Task: estimate the DFT (r2SCAN) result for an O vacancy holding one H in amorphous In-Ga-Zn oxide (In:Ga:Zn = 1:2:1) (charge 0, with H bonded to Ga at 1.69 Å, In at 2.23 Å, and 2.56 Å from the nearest O) (remark: a learned potential made the glass).
Answer: Bader charge of H -0.43 e